{"compound": "CoFeYSi₂", "space_group": "I4̄m2, no. 119", "method": "DFT-r2SCAN", "mean Bader charge (Y) [e]": 1.73, "mean Bader charge (Fe) [e]": -0.50, "mean Bader charge (Co) [e]": -0.68, "mean Bader charge (Si) [e]": -0.28}
{"compound": "Zn₃Ni₆Mn", "space_group": "P2₁/m, no. 11", "method": "DFT-r2SCAN", "mean Bader charge (Mn) [e]": 0.65, "mean Bader charge (Ni) [e]": -0.22, "mean Bader charge (Zn) [e]": 0.23}
{"compound": "BeLuKF₆", "space_group": "P2₁/m, no. 11", "method": "DFT-r2SCAN", "mean Bader charge (K) [e]": 0.91, "mean Bader charge (Lu) [e]": 2.39, "mean Bader charge (Be) [e]": 1.78, "mean Bader charge (F) [e]": -0.85}
{"compound": "C₅H₈Cl₃GaN₂", "space_group": "C2/c, no. 15", "method": "r2SCAN+rVV10", "mean Bader charge (N) [e]": -1.33, "mean Bader charge (H) [e]": 0.10, "mean Bader charge (Ga) [e]": 1.60, "mean Bader charge (C) [e]": 0.44, "mean Bader charge (Cl) [e]": -0.64}
{"compound": "ScZn₃Rb₂F₁₂", "space_group": "R3̄m, no. 166", "method": "DFT-r2SCAN", "mean Bader charge (Rb) [e]": 0.94, "mean Bader charge (Zn) [e]": 1.63, "mean Bader charge (Sc) [e]": 2.25, "mean Bader charge (F) [e]": -0.75}
{"compound": "PuYO₂Te", "space_group": "I4mm, no. 107", "method": "DFT-r2SCAN", "mean Bader charge (Y) [e]": 2.13, "mean Bader charge (Pu) [e]": 1.94, "mean Bader charge (O) [e]": -1.38, "mean Bader charge (Te) [e]": -1.31}
{"compound": "tricopper silicide", "space_group": "Imm2, no. 44", "method": "DFT-r2SCAN", "mean Bader charge (Cu) [e]": -0.01, "mean Bader charge (Si) [e]": 0.04}
{"compound": "Al₅CuRhLa", "space_group": "Imm2, no. 44", "method": "DFT-r2SCAN", "mean Bader charge (La) [e]": 1.47, "mean Bader charge (Rh) [e]": -4.13, "mean Bader charge (Cu) [e]": -2.79, "mean Bader charge (Al) [e]": 1.09}
{"compound": "Cu₂BiSe₃", "space_group": "Cc, no. 9", "method": "r2SCAN+rVV10", "mean Bader charge (Bi) [e]": 1.01, "mean Bader charge (Cu) [e]": 0.45, "mean Bader charge (Se) [e]": -0.64}
{"compound": "Ca4InSi3", "space_group": "Pmm2", "method": "DFT-r2SCAN", "mean Bader charge (Ca) [e]": 1.36, "mean Bader charge (In) [e]": -1.16, "mean Bader charge (Si) [e]": -1.42}
{"compound": "Pd₆BAs₂", "space_group": "P2₁/c, no. 14", "method": "DFT-r2SCAN", "mean Bader charge (Pd) [e]": -0.08, "mean Bader charge (B) [e]": 0.33, "mean Bader charge (As) [e]": 0.06}
{"compound": "VAlLa₃Se₇", "space_group": "P6₃, no. 173", "method": "r2SCAN+rVV10", "mean Bader charge (La) [e]": 1.86, "mean Bader charge (Al) [e]": 2.24, "mean Bader charge (V) [e]": 1.19, "mean Bader charge (Se) [e]": -1.29}
{"compound": "C₁₄H₈Cl₅O₃PS", "space_group": "P1̄, no. 2", "method": "r2SCAN+rVV10", "mean Bader charge (C) [e]": 0.14, "mean Bader charge (H) [e]": 0.10, "mean Bader charge (P) [e]": 3.36, "mean Bader charge (O) [e]": -1.39, "mean Bader charge (S) [e]": -1.01, "mean Bader charge (Cl) [e]": -0.20}
{"compound": "MnSr₂NaH₆", "space_group": "Fm3̄m, no. 225", "method": "DFT-r2SCAN", "mean Bader charge (Na) [e]": 0.80, "mean Bader charge (Sr) [e]": 1.43, "mean Bader charge (Mn) [e]": 0.45, "mean Bader charge (H) [e]": -0.68}
{"compound": "SnAlZn", "space_group": "P4/nmm, no. 129", "method": "DFT-r2SCAN", "mean Bader charge (Zn) [e]": -0.64, "mean Bader charge (Al) [e]": 0.62, "mean Bader charge (Sn) [e]": 0.02}
{"compound": "In₅Ni₂Zr", "space_group": "I4/mmm, no. 139", "method": "DFT-r2SCAN", "mean Bader charge (Zr) [e]": 1.15, "mean Bader charge (Ni) [e]": -0.39, "mean Bader charge (In) [e]": -0.07}